{"compound": "CFeRu2Sc", "space_group": "P4/mmm", "method": "r2SCAN+SOC", "magneto-crystalline anisotropy energy density K_MCA [MJ/m³]": 0.38, "magneto-crystalline anisotropy energy E_MCA [meV per magnetic atom]": 0.15}
{"compound": "Ir2RhZr", "space_group": "P4/mmm", "system": "iridium-193 Mössbauer spectra", "method": "DFT (r2SCAN)", "quadrupole splitting ΔE_Q of Ir [mm/s]": -1.08, "electric field gradient V_zz at Ir [×10²¹ V/m²]": -6.77, "EFG asymmetry parameter η at the Ir site": 0.47}
{"compound": "Ga2SSi", "space_group": "I-42d", "system": "Mn_{Ga}, in the growth environment that most promotes this defect", "method": "r2SCAN with HSE06 band edges", "remark": "further charges may be stable", "energy of formation for net charge 0 with the electron chemical potential at the VBM [eV]": 1.28}
{"compound": "Hg2InRbS4", "space_group": "I222", "method": "r2SCAN+rVV10", "Hg quadrupolar coupling magnitude [MHz]": 631, "highest Hg NQR frequency [MHz]": 316}
{"compound": "B3Ca4HoO10", "space_group": "Cm", "system": "T/K = 300", "method": "DFT (r2SCAN)", "percentage of the inverse lifetime of heat-carrying phonons due to four-phonon collisions": 23, "off-diagonal contribution to lattice thermal conductivity in percent": 30}
{"compound": "Ag3Br2Cl3", "space_group": "Cm", "method": "r2SCAN+rVV10 shifted to the HSE06 gap", "refractive index extrapolated to infinite wavelength": 4.82, "refractive index at 589 nm": 1.07}
{"compound": "ordered BeTe0.6Se0.4", "space_group": "I-4m2", "system": "Te_{i}, in the growth environment that most promotes this defect", "method": "r2SCAN with HSE06 band edges", "energy of formation for net charge 0 with the electron chemical potential at the VBM [eV]": 3.47, "energy of formation for net charge -2 with the electron chemical potential at the VBM [eV]": 8.11}
{"compound": "AgIrO4", "space_group": "P-1", "system": "iridium-193 Mössbauer spectra", "method": "DFT (r2SCAN)", "quadrupole splitting ΔE_Q of Ir [mm/s]": 0.94, "electric field gradient V_zz at Ir [×10²¹ V/m²]": 5.68, "EFG asymmetry parameter η at the Ir site": 0.65}
{"compound": "ferroelectric LiNbO3", "space_group": "R3c", "system": "Fe on Nb's site, in the growth that favours it most", "method": "r2SCAN with HSE06 band edges", "remark": "further charges may be stable", "formation energy with the Fermi level at midgap [eV]": 1.58}
{"compound": "Y5Ir3", "space_group": "P63/mcm", "system": "193Ir Mössbauer spectrum", "method": "DFT (r2SCAN)", "quadrupole splitting ΔE_Q of Ir [mm/s]": -2.13, "electric field gradient V_zz at Ir [×10²¹ V/m²]": -12.1, "EFG asymmetry parameter η at the Ir site": 0.96}
{"compound": "Fm-3m ThN(111)/P2_1/c Co2Al9(101)", "method": "r2SCAN+rVV10", "remark": "the work of separation and contact potential missed their lab checks", "contact potential difference Φ(ThN) − Φ(Co2Al9) [eV]": -0.58}
{"compound": "Hg2MgSSe2", "space_group": "Cmc2_1", "method": "r2SCAN+rVV10", "rms vibrational amplitude of Se in the a direction at 298 K [angstrom]": 0.138, "u_rms(Se) along b at 298 K [angstrom]": 0.149, "Se c-axis RMS displacement at 298 K [angstrom]": 0.153, "rms vibrational amplitude of S in the a direction at 298 K [angstrom]": 0.146, "u_rms(S) along b at 298 K [angstrom]": 0.125, "S c-axis RMS displacement at 298 K [angstrom]": 0.120}
{"compound": "Cu2O4Sr", "space_group": "I4_1/a", "system": "positive charge carriers (holes)", "method": "HSE06+SOC", "remark": "The holes are so heavy that they may hop rather than move in bands, which the calculation assumes", "Seebeck coefficient S at T = 600 K and doping concentration 1e+18 cm⁻³ [uV/K]": 892, "Seebeck coefficient S at T = 600 K and doping concentration 1e+19 cm⁻³ [uV/K]": 693, "Seebeck coefficient S at T = 600 K and doping concentration 1e+20 cm⁻³ [uV/K]": 495, "Seebeck coefficient S at T = 600 K and doping concentration 1e+21 cm⁻³ [uV/K]": 295}
{"compound": "As2Ca2Sb", "space_group": "P4/mbm", "method": "r2SCAN+rVV10", "T_vis of a 10 nm film [%]": 40}
{"compound": "P2_1/c As2S3(010) on top of P-6c2 BaTiSi3O9(0001)", "method": "r2SCAN+rVV10 with HSE06 band edges", "valence band step from BaTiSi3O9 to As2S3 [eV]": 2.73, "conduction band step from BaTiSi3O9 to As2S3 [eV]": 0.35}
{"compound": "BaBi2O6Sr", "space_group": "P2_1", "method": "r2SCAN+SOC", "remark": "The undoped crystal's own electrons and holes change the coefficient by 10 μV/K or more up to 10¹⁸ per cm³ at 600 K and up to 10¹⁹ at 900 K, and the second set's often at heavier doping and lower temperature too. Those values, of which some even have their sign reversed, hang on the gap, and on giving electrons and holes the same relaxation time. r2SCAN usually makes a gap too narrow. HSE06 gives these bands a gap of 1.01 eV", "σ_3/τ (undoped, 300 K) [×10¹⁸ per Ω m s]": 2.5e-05}